DFT results

According to PBEsol on r2SCAN geometries, Ru on W's site at the stacking fault on (110) in WSi2 (I4/mmm) (with a shift of 1/4[1-11]) (remark: not checked against measurements) has an E_seg at the site nearest the fault plane, negative for binding of -0.109 eV.
According to transition-state theory on rev-vdW-DF2//r2SCAN+rVV10, the reaction Ti(NMe2)4 → Ti(NMe2)3* + NMe2* (Ti(NMe2)4 = tetrakis(dimethylamido)titanium) on clean Ru(0001) (A = 1.01 nm², P = 10 Pa) (remark: this method missed its lab check on sticking probabilities; crowded by its periodic images; the product can fall back, so it assumes a further step that takes 1 s; with estimated vibrations) has a log10 of the site-normalised net rate (s⁻¹) at 150 °C, parallel reactions not considered of -3.7, a log10 of the site-normalised net rate (s⁻¹) at 250 °C, parallel reactions not considered of -3.1, a log10 of the site-normalised net rate (s⁻¹) at 350 °C, parallel reactions not considered of -2.7 and a log10 of the site-normalised net rate (s⁻¹) at 450 °C, parallel reactions not considered of -2.4.
At the PBEsol + Landauer transport level, the hcp Ru(0001) / 3.5 O atoms per nm² / fcc Rh(111) junction (lowest layer listed first, strain within 0.3%, close-packed rows parallel) (remark: the same calculation in r2SCAN missed its lab check on sharp joins of pure metals; an idealized interface; a lower structure may exist) shows a specific resistance of 0.416 fΩ m², an average electron reflection coefficient, incident from the bottom Ru of 37.6 %, a mean electron reflection probability for incidence from the upper Rh of 51.0 % and a G/A (Landauer) of 1.064 ×10¹⁵ S/m².
According to transition-state theory on r2SCAN+rVV10, the etch step (*Ge)(*GeH)2GeH + HF(g) + HF(g) → (*Ge)(*GeH)2GeF + HF(g) + H2(g) (HF replacing H, with a second HF as the proton's relay) on Ge(110), with one H on each top Ge atom (1.36 nm² cell) (remark: this method missed its lab check on barriers) has a log10 of the forward rate constant (s⁻¹) at 25 °C, starting from the adsorbed reactant of -7.1, a log10 of the forward rate constant (s⁻¹) at 250 °C, starting from the adsorbed reactant of 0.9 and a log10 of the forward rate constant (s⁻¹) at 600 °C, starting from the adsorbed reactant of 5.1.
At the HSE06 on r2SCAN geometries level, a Ga atom (with a share of the trapped electrons; neighbours O at 1.86, 1.96, 2.01 and 2.14 Å; nearest metal In at 2.91 Å; 1.93 Å from the defect) at an O vacancy (charge 0; the missing O was bonded to 1 In and 3 Ga; nearest metals In at 1.8 Å, Ga at 1.9 Å, Ga at 2.3 Å, Ga at 2.3 Å and Ga at 3.2 Å) in non-crystalline In-Ga oxide of metal composition In:Ga = 1:2 (remark: such values missed their lab check; a learned potential made the glass) shows a ⁷¹Ga quadrupole coupling C_Q (eQV_zz/h) of -18.3 MHz and an electric field gradient asymmetry parameter of 0.68.
According to HSE06 ΔSCF on r2SCAN+rVV10 geometries, an S atom (bonded to H and C, and to Hf of the surface) of intact adsorbed BuSH on HfO₂ (amorphous, 6.7 surface OH per nm²) (adsorbed at an areal density of 0.84/nm²) (remark: not checked against measurements; one small patch, and a learned potential made the glass) has a core-level S 2p3/2 binding-energy shift (relative to S bonded to H and C in gaseous BuSH) of -0.82 eV.
At the DFT-r2SCAN level, a Ga dangling bond back-bonded to three N atoms near the interface of Si₃N₄ on the polar faces of GaN (0.6 Å into the GaN from interface 1, the Ga face, (0001), of GaN against Si3N4, total charge +1, reaction: Ga-H + H on an anion → bare Ga + H2) (remark: one path at one site in one model; only H's modes are counted; not checked against measurements) shows a ZPE correction to E_a,fwd with ordinary hydrogen (protium) of -0.130 eV, a ΔE_ZPE‡ (forward, D) of -0.092 eV, a zero-point correction to the reverse barrier with hydrogen of -0.017 eV, a ΔE_ZPE,rev (D) of -0.012 eV, a zero-point vibrational energy (ZPVE) correction to the energy of reaction, with H of -0.114 eV and a ZPE correction to the reaction energy (D) of -0.080 eV.
According to transition-state theory on rev-vdW-DF2//r2SCAN+rVV10, the reaction Mo(CO)6 → MoC6O6(NH2)* (in which the surface's Si-N bond parts, with what it took from the surface in brackets) at a full inhibitor layer of CF3COOH (bound by CF3COOH + NH2* → C2O2F3* + NH3; 3.4 per nm²), less one molecule per cell, on amorphous Si₃N₄ with 4.3 NH₂ and 4.3 NH per 100 Å² of surface (A = 1.16 nm², P = 10 Pa) (remark: not checked against measurements; its edge-sharing tetrahedra may be unusually reactive; one patch of a glass that a learned potential made; the slab has a lower form; with estimated vibrations) has a base-10 logarithm of the unimolecular rate constant from the adsorbed state in s⁻¹ at 250 °C of -8.8.
According to HSE06 on r2SCAN+rVV10 geometries, the layered Ruddlesden-Popper perovskite Ca₂TiO₄ (Pbca (No. 61), (001) film strained biaxially by 0%) (remark: not checked against measurements) has a computed energy band gap of 4.02 eV.
According to PBEsol ΔSCF on r2SCAN+rVV10 geometries, a C atom (in C2H6Ga; bonded to 3 H and Ga; one of 2 alike) of reacted GaMe3 (split into C2H6Ga (on O) and CH3 (on Mo)) on 0.5 ML O(3-fold hollow)/Mo(110)-(2×1) (adsorbed at an areal density of 0.89/nm²) (remark: its lab check passed, but had no case like this; other products may be lower) has a C 1s binding energy (referenced to the Fermi level, calibrated to one measured line) of 283.94 eV.
At the PBE0-D3(BJ)//ωB97X-D3(BJ) level, the gas-phase dissociative ionization e⁻ + Rh(NMe2) → Rh + NMe2⁺ + 2 e⁻ (remark: not checked against measurements; a ground state's spin is unsure; an atom's spin-orbit lowering may be too small; the ion is taken intact, though it has a lower isomer) shows a thermodynamic energy threshold E_thr at 0 K of 10.81 eV.
According to B2GP-PLYP-D3(BJ)//ωB97X-D3(BJ), the gas-phase dissociative ionization e⁻ + MoCp2F → MoCp2 + F⁺ + 2 e⁻ (remark: not checked against measurements) has a thermodynamic energy threshold E_thr at 0 K of 21.89 eV.
At the DFT (LDA) level, antipolar orthorhombic Pbca ZrO₂ with a titanium cation fraction of 6.25% (on a (111) polar-phase template at -3% epitaxial strain, in its own energetically favored orientation, one Zr₃₀Ti₂O₆₄ quasirandom configuration) (remark: not checked against measurements) shows a smallest pseudocubic lattice constant of 4.927 Å, an intermediate pseudocubic lattice constant of 4.958 Å and a length of the longest pseudocubic cell edge of 5.136 Å.
At the r2SCAN with HSE06 band edges level, a Bi substitutional on Ga in monoclinic ordered Ga₀.₁₂₅Al₀.₈₇₅N (Cm, No. 8) (ordered alloy, under the most favorable growth conditions for the defect, Δμ_Bi = 0 eV and Δμ_Ga = -0.27 eV relative to the elemental phases) (remark: not checked against measurements) shows a charge-state +1 formation energy (E_F at the VB maximum) of 2.94 eV, a charge-state 0 formation energy (E_F at the VB maximum) of 5.59 eV, a charge-state -1 formation energy (E_F at the VB maximum) of 10.46 eV, a charge-state -2 formation energy (E_F at the VB maximum) of 15.61 eV and a formation energy with the Fermi level at midgap of 5.56 eV.
At the DFT-HSE06 level, a stack of monoclinic HfO2(010) between Pt(111) electrodes (interface 1) (remark: one small model of the interface; run without spin; this method failed its lab check) shows a metal/oxide electron barrier height of 2.74 eV.
According to DFT-r2SCAN, amorphous indium gallium zinc oxide (In:Ga:Zn = 2:1:2 in atomic ratio) with interstitial oxygen (at a site where it rests at charge 0 as a peroxide ion, with O bonded to Ga at 2.12 Å, In at 2.23 Å, and O bonded to Ga at 1.94 Å, Zn at 1.97 Å, Fermi level at the conduction band minimum, against ½O2) (remark: a learned potential made the glass; not checked against measurements, and a related check on crystals missed; one site in one model) has a defect formation energy, q = 0 of 0.92 eV and a defect formation energy, q = -2 of -0.20 eV.
According to DFT-PBEsol, polar orthorhombic (Pca21) HfO₂ with Ti on 6.25% of the cation sites ((001) thin film under +2% epitaxial strain, equal biaxial, one Hf₃₀Ti₂O₆₄ SQS supercell, single-domain, Cartesian 1 along the longest lattice vector of the polar cell, 3 along +P with fluorite as the zero of polarization) (remark: not checked against measurements) has an e33 of -2.13 C/m2, an e31 of -3.61 C/m2, an e32 of -2.11 C/m2, an e15 of -0.73 C/m2 and an e24 of 0.48 C/m2.
At the BEEF-vdW on rev-vdW-DF2 geometries level, an ordered monolayer of the carboxylic acid C13H26O2 (R-COOH → RCOO* + H*, R = dodecyl, H* on a surface anion) on bare (101) surface of anatase TiO₂ (3.45 molecules/nm², 2 per cell) (remark: this kind of calculation missed its lab check; such changes were mostly too negative) shows a work function change upon coating (vacuum level shift, no band bending) of -1.07 eV.
At the HSE06 on r2SCAN geometries level, an In atom (bonded to 6 O at 2.10 to 2.48 Å) in non-crystalline In-Ga oxide of metal composition In:Ga = 1:1 (quenched sample no. 3, free of defects) (remark: such values missed their lab check, which had only other elements; a learned potential made the glass; the sign means little, as η is near 1) shows a ¹¹⁵In quadrupolar coupling constant C_Q of -191 MHz.
At the DFT-r2SCAN level, Mn-doped tetragonal (P42/nmc) ZrO₂ with Mn on 6.25% of cation sites and compensating vacancies on 3.12% of O sites (cell and ions relaxed to zero stress, single Zr₃₀Mn₂O₆₂ SQS cell) (remark: the same calculation in r2SCAN+rVV10 missed its lab check) shows an average clamped static dielectric constant of 44.1, a minimum principal value of the static relative permittivity tensor at fixed strain of 20.6, an intermediate principal value of the clamped static dielectric tensor of 54.1 and a largest principal static ε_r at constant strain of 57.6.
According to LAK on r2SCAN geometries, an O atom (bonded to 1 In and 2 Ga; 2.85 Å from the defect) at an O vacancy (charge 0; the missing O was bonded to 1 In, 2 Ga and 1 Zn; nearest metals In at 1.6 Å, Zn at 2.0 Å, Ga at 2.3 Å, Ga at 2.5 Å and Ga at 2.8 Å) in InGaZnO₄ with an amorphous structure (remark: such values missed their lab check; a learned potential made the glass) has a ¹⁷O NMR quadrupolar coupling parameter C_Q of 5.26 MHz.
At the r2SCAN + a Boltzmann size-effect model level, tetragonal CaRh₂Ge₂ (I4/mmm, No. 139) (single-crystalline, (001) top surface, I ∥ [100], specularity parameter p = 0 at all surfaces) (remark: not checked against measurements; its bulk resistivity comes from a calculation that missed its lab check) shows a line resistivity at 295 K (5 nm CD, aspect ratio 1) of 65.1 μΩ-cm, a line resistivity at 295 K (10 nm CD, aspect ratio 1) of 40.7 μΩ-cm and a line resistivity at 295 K (20 nm CD, aspect ratio 1) of 28.3 μΩ-cm.
According to transition-state theory on r2SCAN+rVV10, H2 adsorbed on a-Al₂O₃ surface (7.2 OH·nm⁻²) after conversion of Mo(C₆H₆)₂ to Mo(C₆H₆)* with C₆H₆ evolution (A = 1.11 nm², P = 10 Pa) (remark: not checked against measurements; one patch of a glass that a learned potential made; the precursor's own reaction is doubtful; the slab has a lower form) has a log10 of the fractional coverage of physisorbed or chemisorbed intact molecules in equilibrium with the gas at 250 °C, not counting reactions of -7.4.
At the harmonic transition-state theory on r2SCAN+rVV10//rev-vdW-DF2 level, the reaction Al(hfac)(CH3)* → Al(hfac)* + CH3* on Al-terminated θ-CuAl2(001) (hfac: hexafluoroacetylacetonate) (remark: the same calculation in rev-vdW-DF2 missed its lab check on barriers) shows a log10(k_1/s⁻¹), forward step, T = 200 °C of -2.1, a log10(k_1/s⁻¹), forward step, T = 300 °C of 0.5, a log10(k_1/s⁻¹), forward step, T = 400 °C of 2.3 and a log10 of the reverse rate coefficient in s⁻¹ per surface site at 300 °C, for unit coverages of the reacting species of 8.0.